Relaxed structures from a DFT study of Zr on Al's site next to interstitial H in AlN (P63mc)

They can include metastable forms, forms that only their symmetry keeps from distorting, and reference structures, such as a clean host or a free molecule. Many lattices were held, and may come from another functional. Learned potentials proposed many of the starting structures, and made any amorphous part.

A supercell with the defect (35 Al, 1 H, 36 N and 1 Zr atoms, charge -1, net moment 1 μB), relaxed in r2SCAN:
73
Lattice="-7.7678 -2.6908 -4.9789 7.7678 2.6908 -4.9789 4.6607 -8.0725 4.9789" pbc="T T T"
N -1.552 -0.923 -8.083
N 1.547 -0.89 -8.049
Al 0.003 -1.795 -7.46
N -1.543 -4.468 -5.581
N 4.622 -4.48 -5.573
N -3.111 -1.811 -5.562
N 0.039 -1.846 -5.57
N 3.097 -1.771 -5.566
N 4.656 0.899 -5.577
N 1.553 -4.491 -5.535
Al 1.563 -6.278 -4.954
Al 4.68 -6.279 -5
Al -3.113 -3.607 -4.979
Al 0.005 -3.603 -4.982
Al 3.098 -3.567 -4.992
Al -1.514 -0.999 -4.966
Al 1.544 -0.876 -4.976
Al 4.641 -0.889 -4.975
Al 6.195 1.808 -4.983
N -1.572 -6.26 -3.103
N 4.688 -6.266 -3.115
N 7.767 -6.277 -3.075
N -3.107 -3.575 -3.08
N -0.024 -3.577 -3.104
N 3.126 -3.571 -3.11
N 6.231 -3.58 -3.106
N -1.55 -0.894 -3.07
N 1.557 -0.913 -3.074
N 4.661 -0.9 -3.076
N 7.767 -0.894 -3.074
N 1.544 -6.287 -3.001
N -4.659 -6.238 -3.037
Al -3.114 -7.17 -2.484
Al -0.058 -7.214 -2.528
Al 3.17 -7.199 -2.528
Al 6.209 -7.167 -2.471
Al -4.663 -4.463 -2.483
Al -1.559 -4.479 -2.493
Al 4.672 -4.478 -2.513
Al 7.769 -4.482 -2.477
Al 1.561 -4.424 -2.525
Al -3.108 -1.786 -2.491
Al 0 -1.794 -2.48
Al 3.112 -1.803 -2.467
Al 6.217 -1.798 -2.496
Al 9.335 -1.789 -2.466
Al 4.668 0.893 -2.486
N 3.315 -7.408 -0.687
N -0.197 -7.296 -0.681
N 4.768 -4.424 -0.662
N 1.447 -4.2 -0.685
N -1.559 -9.92 -0.587
N 6.213 -7.155 -0.578
N -1.582 -4.481 -0.591
N 7.79 -4.482 -0.559
N 10.876 -4.476 -0.556
N 3.122 -1.814 -0.573
N -0.038 -1.745 -0.592
Zr 1.659 -6.226 -0.198
Al -0.034 -9.006 0.001
Al -1.594 -6.292 -0.014
Al 7.761 -6.284 -0.005
Al 4.604 -6.212 0.012
Al 3.13 -3.678 0.011
Al 6.244 -3.562 -0.015
Al -0.076 -3.511 0.012
Al 1.555 -0.932 0.006
H 3.135 -5.368 0.532
N 4.704 -6.287 1.947
N 7.78 -6.312 1.881
N 1.554 -6.281 2.017
Al 3.124 -7.161 2.516
Al 6.232 -7.196 2.5

A supercell with the defect (35 Al, 1 H, 36 N and 1 Zr atoms, charge -1, net moment 1 μB), relaxed in HSE06:
73
Lattice="-7.7678 -2.6908 -4.9789 7.7678 2.6908 -4.9789 4.6607 -8.0725 4.9789" pbc="T T T"
N -1.552 -0.926 -8.085
N 1.547 -0.89 -8.05
Al 0.004 -1.797 -7.462
N -1.544 -4.469 -5.582
N 4.621 -4.48 -5.573
N -3.111 -1.811 -5.562
N 0.039 -1.845 -5.572
N 3.097 -1.771 -5.565
N 4.656 0.899 -5.577
N 1.553 -4.491 -5.535
Al 1.563 -6.277 -4.954
Al 4.68 -6.279 -5.001
Al -3.113 -3.607 -4.979
Al 0.004 -3.602 -4.984
Al 3.098 -3.568 -4.993
Al -1.514 -0.997 -4.969
Al 1.544 -0.876 -4.976
Al 4.642 -0.889 -4.975
Al 6.195 1.807 -4.985
N -1.571 -6.259 -3.103
N 4.687 -6.267 -3.115
N 7.766 -6.277 -3.074
N -3.107 -3.574 -3.08
N -0.027 -3.574 -3.106
N 3.125 -3.572 -3.109
N 6.231 -3.58 -3.105
N -1.55 -0.893 -3.071
N 1.558 -0.913 -3.074
N 4.661 -0.9 -3.076
N 7.768 -0.895 -3.075
N 1.55 -6.283 -2.997
N -4.658 -6.236 -3.037
Al -3.114 -7.17 -2.486
Al -0.055 -7.212 -2.525
Al 3.17 -7.205 -2.531
Al 6.209 -7.167 -2.471
Al -4.662 -4.462 -2.483
Al -1.56 -4.479 -2.493
Al 4.673 -4.478 -2.514
Al 7.769 -4.482 -2.476
Al 1.556 -4.42 -2.528
Al -3.107 -1.785 -2.493
Al -0.001 -1.792 -2.482
Al 3.113 -1.804 -2.468
Al 6.217 -1.798 -2.498
Al 9.337 -1.79 -2.467
Al 4.668 0.892 -2.485
N 3.31 -7.403 -0.688
N -0.195 -7.294 -0.679
N 4.764 -4.427 -0.661
N 1.449 -4.207 -0.687
N -1.558 -9.919 -0.586
N 6.214 -7.156 -0.578
N -1.583 -4.481 -0.591
N 7.79 -4.482 -0.556
N 10.876 -4.476 -0.555
N 3.121 -1.813 -0.573
N -0.037 -1.745 -0.593
Zr 1.658 -6.227 -0.188
Al -0.034 -9.004 0.002
Al -1.594 -6.292 -0.014
Al 7.761 -6.284 -0.005
Al 4.605 -6.215 0.012
Al 3.128 -3.677 0.01
Al 6.241 -3.563 -0.016
Al -0.074 -3.512 0.009
Al 1.556 -0.932 0.006
H 3.131 -5.37 0.548
N 4.706 -6.287 1.947
N 7.782 -6.31 1.882
N 1.552 -6.283 2.018
Al 3.124 -7.159 2.515
Al 6.234 -7.196 2.5

A supercell with the defect (35 Al, 1 H, 36 N and 1 Zr atoms, charge -1, net moment 1 μB), relaxed in PBEsol:
73
Lattice="-7.7678 -2.6908 -4.9789 7.7678 2.6908 -4.9789 4.6607 -8.0725 4.9789" pbc="T T T"
N -1.552 -0.921 -8.083
N 1.546 -0.89 -8.048
Al 0.002 -1.795 -7.46
N -1.544 -4.467 -5.58
N 4.622 -4.479 -5.576
N -3.113 -1.812 -5.561
N 0.038 -1.843 -5.569
N 3.094 -1.768 -5.566
N 4.655 0.899 -5.576
N 1.553 -4.494 -5.541
Al 1.565 -6.277 -4.951
Al 4.683 -6.278 -5.006
Al -3.114 -3.609 -4.978
Al 0.006 -3.603 -4.985
Al 3.097 -3.567 -4.997
Al -1.518 -1.001 -4.962
Al 1.542 -0.874 -4.975
Al 4.64 -0.888 -4.973
Al 6.194 1.809 -4.986
N -1.569 -6.258 -3.102
N 4.689 -6.267 -3.119
N 7.766 -6.279 -3.072
N -3.106 -3.574 -3.079
N -0.023 -3.577 -3.104
N 3.125 -3.57 -3.113
N 6.227 -3.581 -3.103
N -1.549 -0.894 -3.067
N 1.558 -0.913 -3.073
N 4.661 -0.899 -3.074
N 7.767 -0.895 -3.071
N 1.546 -6.285 -2.999
N -4.658 -6.236 -3.038
Al -3.113 -7.169 -2.488
Al -0.054 -7.213 -2.526
Al 3.169 -7.196 -2.531
Al 6.208 -7.168 -2.471
Al -4.662 -4.461 -2.482
Al -1.558 -4.479 -2.492
Al 4.666 -4.481 -2.512
Al 7.766 -4.483 -2.482
Al 1.563 -4.426 -2.528
Al -3.107 -1.786 -2.491
Al 0.001 -1.795 -2.48
Al 3.112 -1.803 -2.468
Al 6.215 -1.799 -2.496
Al 9.336 -1.791 -2.475
Al 4.669 0.894 -2.484
N 3.307 -7.402 -0.683
N -0.188 -7.29 -0.672
N 4.767 -4.425 -0.657
N 1.446 -4.213 -0.682
N -1.556 -9.921 -0.586
N 6.21 -7.152 -0.577
N -1.585 -4.481 -0.59
N 7.794 -4.48 -0.562
N 10.875 -4.474 -0.561
N 3.12 -1.819 -0.572
N -0.036 -1.747 -0.591
Zr 1.659 -6.229 -0.201
Al -0.032 -9.005 0.005
Al -1.594 -6.29 -0.012
Al 7.762 -6.282 -0.006
Al 4.607 -6.212 0.012
Al 3.13 -3.678 0.01
Al 6.247 -3.561 -0.015
Al -0.081 -3.514 0.015
Al 1.556 -0.934 0.007
H 3.127 -5.373 0.565
N 4.708 -6.287 1.946
N 7.782 -6.31 1.882
N 1.55 -6.284 1.992
Al 3.124 -7.159 2.508
Al 6.236 -7.196 2.501

A supercell with the defect (35 Al, 1 H, 36 N and 1 Zr atoms, charge -1, net moment 1 μB), relaxed in RPBE:
73
Lattice="-7.7678 -2.6908 -4.9789 7.7678 2.6908 -4.9789 4.6607 -8.0725 4.9789" pbc="T T T"
N -1.552 -0.921 -8.083
N 1.546 -0.889 -8.048
Al 0.002 -1.794 -7.46
N -1.544 -4.467 -5.581
N 4.621 -4.479 -5.575
N -3.113 -1.812 -5.56
N 0.04 -1.845 -5.569
N 3.095 -1.768 -5.565
N 4.655 0.899 -5.576
N 1.554 -4.493 -5.54
Al 1.564 -6.277 -4.954
Al 4.683 -6.278 -5.006
Al -3.113 -3.609 -4.978
Al 0.006 -3.604 -4.984
Al 3.097 -3.566 -4.997
Al -1.516 -1.004 -4.962
Al 1.543 -0.873 -4.976
Al 4.64 -0.888 -4.973
Al 6.193 1.81 -4.985
N -1.571 -6.258 -3.102
N 4.69 -6.266 -3.12
N 7.766 -6.278 -3.073
N -3.106 -3.574 -3.079
N -0.023 -3.578 -3.103
N 3.126 -3.569 -3.113
N 6.228 -3.581 -3.104
N -1.549 -0.893 -3.068
N 1.558 -0.914 -3.073
N 4.661 -0.899 -3.074
N 7.767 -0.895 -3.071
N 1.544 -6.287 -3.003
N -4.659 -6.234 -3.037
Al -3.114 -7.169 -2.489
Al -0.056 -7.214 -2.53
Al 3.169 -7.194 -2.532
Al 6.208 -7.167 -2.471
Al -4.662 -4.459 -2.483
Al -1.558 -4.479 -2.492
Al 4.666 -4.481 -2.513
Al 7.765 -4.483 -2.48
Al 1.564 -4.428 -2.528
Al -3.107 -1.785 -2.491
Al 0.001 -1.796 -2.48
Al 3.112 -1.804 -2.467
Al 6.216 -1.799 -2.496
Al 9.336 -1.79 -2.473
Al 4.669 0.894 -2.484
N 3.313 -7.408 -0.684
N -0.192 -7.293 -0.676
N 4.769 -4.424 -0.658
N 1.445 -4.205 -0.682
N -1.556 -9.922 -0.586
N 6.21 -7.152 -0.577
N -1.585 -4.482 -0.59
N 7.793 -4.481 -0.56
N 10.876 -4.474 -0.56
N 3.121 -1.819 -0.571
N -0.038 -1.745 -0.591
Zr 1.659 -6.229 -0.199
Al -0.032 -9.007 0.004
Al -1.595 -6.29 -0.013
Al 7.761 -6.282 -0.007
Al 4.606 -6.211 0.011
Al 3.131 -3.68 0.01
Al 6.247 -3.56 -0.015
Al -0.082 -3.512 0.015
Al 1.556 -0.935 0.007
H 3.131 -5.371 0.558
N 4.709 -6.288 1.947
N 7.782 -6.312 1.881
N 1.549 -6.284 2.002
Al 3.125 -7.159 2.509
Al 6.237 -7.198 2.501
